Computed values

Q: What does HSE06 ΔSCF on r2SCAN geometries give for an O atom (neighbours Ga at 1.84 Å (which has 3 O), Ga at 1.89 Å (4 O), Zn at 2.01 Å (4 O); 1.87 Å from the defect) at an O vacancy with one H 3.8 Å away (charge -1; as H on metal; the missing O was bonded to 3 Ga; the metals nearest to the vacant site are Ga at 1.4 Å, In at 2.1 Å, Zn at 2.4 Å, Ga at 3.3 Å and Ga at 3.4 Å) in non-crystalline In–Ga–Zn oxide with [In]:[Ga]:[Zn] = 1:3:2 (remark: not checked against measurements; a learned potential made the glass; metals trap two of the electrons, and in HSE06 such forms are almost never as stable as charge +1; without the cell's charged background, about 0.2 eV higher per unit of positive charge)?
A: The ΔBE(O 1s) relative to the O mean in the defect-free film is -0.51 eV.

Q: What does rev-vdW-DF2 give for the reaction SiH3N(CH3)2* → SiH2N(CH3)2* + H* on Si-terminated TaSi2(10-12) precovered with 7.9 CH3 per nm² (1.53 nm² cell) (remark: this method missed its lab check on clean surfaces' barriers; the surface itself rearranges; an adsorbed state may be short-lived; it may split as it lands; the layer has a lower arrangement that the search missed)?
A: The forward activation barrier from the adsorbed reactant is 0.83 eV.

Task: estimate the DFT-HSE06 result for Mg on Al's site next to interstitial H in wurtzite AlN [P63mc] (charge -1, spin 1/2, about Cs symmetry, nucleus: Mg with 4 N at 2.02 to 2.05 Å, part of the defect, 2.32 Å from the atom with the most spin) (remark: this charge is never the stable one; the isotropic part lacks core polarization).
Answer: ²⁵Mg isotropic hyperfine coupling constant -0.19 MHz and anisotropic ²⁵Mg hyperfine coupling constant b (A∥ = a + 2b) -0.18 MHz

Task: estimate the DFT-PBEsol result for CoSi₂(111) (Si-terminated)/Ru(0001) CSL interface with W in place of Co (0.86 nm² of interface per solute atom, supercell with 7:13 surface cells, rotation angle 5.2°, in-plane strains in Ru of 2% and 2%) (remark: not checked against measurements; an idealized interface, with no sites tried inside the Ru).
Answer: segregation energy from its most stable form, off the lattice sites beside an empty Co site, in bulk CoSi2 (negative if bound) (most stable site) -1.90 eV

Task: estimate the LAK on r2SCAN geometries result for an In atom (neighbours O at 2.08, 2.14, 2.26, 2.29 and 2.32 Å; H at 1.85 Å; nearest metal In at 3.04 Å; 1.85 Å from the defect) at an O vacancy holding one H (charge -1; as H on metal; the missing O was bonded to 4 In; nearest metals In at 1.9 Å, In at 2.2 Å, In at 2.4 Å, In at 2.4 Å and In at 3.4 Å) in amorphous In2O3 (remark: such values missed their lab check, which had only other elements; a learned potential made the glass; it may ionize in a larger cell; metals trap two of the electrons, and in HSE06 such forms are almost never as stable as charge +1; includes a lasting rearrangement of the glass).
Answer: ¹¹⁵In quadrupolar coupling constant C_Q -276 MHz and quadrupolar asymmetry 0.57

Task: estimate the DFT-r2SCAN result for InGaZnO₄:Nb (R3m) at a doping concentration of 4.9×10²⁰ cm⁻³ (4% of Ga replaced) (ordered uncharged dopants of point symmetry m, crystal with separate gallium and zinc layers, r2SCAN-optimized lattice of the undoped material, spin-orbit effects ignored) (remark: not checked against measurements).
Answer: band velocity renormalization v/v_undoped at the Fermi surface (corrected for Brillouin-zone folding) 0.98, unfolded-band spectral weight at kF 98 %, proportion of the band's wavefunction weight on Nb sites at E = EF 0.5 % and fraction of the band on the replaced host atom prior to doping, at the Fermi surface 0.6 %

Task: estimate the r2SCAN+rVV10 result for phosphorus [Cmce] (black-phosphorus type, lattice parameters a < c < b, tensile strain along [100] with other stresses relaxed) (remark: past the first instability in r2SCAN+rVV10).
Answer: lowest vibrational frequency of a small supercell strained 22.5% in tension (rigid translations removed, imaginary shown as negative) -3.59 THz

Q: What does PBE0-D3(BJ)//ωB97X-D3(BJ) give for gas-phase loss of THF from ScCl₃(thf) (thf: tetrahydrofuran) (remark: not checked against measurements)?
A: The ΔE_diss(0 K) is 1.62 eV.

Task: estimate the harmonic transition-state theory on rev-vdW-DF2 result for the reaction SiH3CH3* → SiH2CH3* + H* on Ni/Si-terminated NiSi(111) precovered with 1.9 dmap per nm² (1.54 nm² cell, dmap: 1-dimethylamino-2-propoxide) (remark: this method missed its lab check on clean surfaces' barriers; the layer rearranges into a lower form than its reference; the layer has a lower arrangement that the search missed; the saddle has no imaginary mode on a rigid slab; the barrier may be too low, as DFT didn't follow the whole path).
Answer: base-10 logarithm of the per-site reverse rate constant in s⁻¹ at 300 °C and unit coverages 1.9

Q: What does ωB97M-V/SMD//B3LYP-D4 give for Cl₂-driven aqueous oxidation of Si-H in the Si(OSiH₃)₃-H model cluster of native silicon oxide (etchant conc. 1 M, single-step oxidation, 3 added explicit H₂O) (remark: this method missed its lab check)?
A: The ΔEel(separated reactants → reactant complex) is -30.6 kJ mol⁻¹, the electronic energy of the transition state relative to the separated reactants (Si-O forms, H-Cl forms, Si-H breaks, Cl-Cl breaks and H transfer) is -12.6 kJ/mol and the electronic energy of the post-reactive complex measured from the reactants at infinite separation is -381.6 kJ mol⁻¹.

Q: What does DFT-r2SCAN give for wurtzite GaN with Sr on 4.17% of the cation sites and Si on 4.17% of the cation sites (stress-free, one quasi-random Ga44Sr2Si2N48 cell, uniform polarization reversal through the layered hexagonal structure) (remark: not checked against measurements)?
A: The ferroelectric switching barrier is 495.4 meV per formula unit, the ΔE(reversed − initial), same dopant site occupancy is 2.4 meV per formula unit and the c-axis spontaneous polarization, half the polarization change on switching is 131.9 μC cm⁻².

Task: estimate the r2SCAN+rVV10 result for a freestanding (010)-oriented HfO₂ thin film 6 cation layers thick, cut from the ferroelectric orthorhombic Pca2_1 phase (polar axis c, 2×1 cell, bare, doped with 2 Gd for Hf and 1 O vacancy per 53 Å² cell, dopants in the second cation layer at the face with the higher vacuum level before doping) (remark: not checked against measurements).
Answer: average change in bond vectors upon doping, cation layer 1 counted from the side whose vacuum level is higher before doping 1.03 Å, average change in bond vectors upon doping, cation layer 2 counted from the side whose vacuum level is higher before doping 0.86 Å, average change in bond vectors upon doping, cation layer 3 counted from the side whose vacuum level is higher before doping 0.36 Å, average change in bond vectors upon doping, cation layer 4 counted from the side whose vacuum level is higher before doping 0.12 Å, average change in bond vectors upon doping, cation layer 5 counted from the side whose vacuum level is higher before doping 0.07 Å and average change in bond vectors upon doping, cation layer 6 counted from the side whose vacuum level is higher before doping 0.04 Å

Q: What does r2SCAN-D4//ωB97X-D3(BJ) give for the gas-phase ligand-exchange reaction IrH₂F₄ + AlH₃ → IrH₃F₃ + AlH₂F (remark: not checked against measurements; a species has a lower, rearranged form; strong spin-orbit coupling is left out; a species is a high-lying quartet, not what would really form)?
A: The ΔH of reaction at 298 K is -135.4 kJ mol⁻¹.

Q: What does DFT-PBEsol give for tetragonal (P42/nmc) ZrO2 with Al on 12.5% of the cation sites and compensating vacancies on 3.12% of the O sites (clamped to the polar phase's (111) plane at -2% biaxial strain, in its own lowest orientation, one quasi-random Zr28Al4O62 cell) (remark: not checked against measurements; the tetragonal cell is distorted, and is tetragonal only on average)?
A: The ε∞ (mean) is 5.25.

Q: What does HSE06 on r2SCAN geometries give for a metal with a share of the trapped electrons at an O vacancy (charge 0) in amorphous indium zinc oxide with an atomic In:Zn ratio of 1:2 (remark: such values missed their lab check, which had only other elements; a learned potential made the glass; some sites may ionize in a larger cell; some sites aren't minima in HSE06; some sites include a lasting rearrangement of the glass)?
A: The absolute value of C_Q(¹¹⁵In), averaged over the 5 sites with 5-fold oxygen coordination is 157 MHz.

Task: estimate the HISS result for Au on Si's site with added H near the interface of SiO2 on Si0.75Ge0.25(001) strained to Si (depth in Si₀.₇₅Ge₀.₂₅ = 3.6 Å, relative to interface 1) (remark: one site in one model; not checked against measurements).
Answer: binding energy with respect to atomic H (positive = exothermic binding), q = +1 → +1 2.03 eV, binding energy with respect to atomic H (positive = exothermic binding), q = 0 → 0 1.99 eV, binding energy with respect to atomic H (positive = exothermic binding), q = -1 → -1 1.92 eV, binding energy with respect to atomic H (positive = exothermic binding), q = -2 → -2 2.36 eV, energy released on binding a free H atom when EF lies at the top of the Si₀.₇₅Ge₀.₂₅ valence band 1.99 eV and E_bind(H) (isolated-atom reference, exothermic positive, EF at midgap of Si₀.₇₅Ge₀.₂₅) 1.92 eV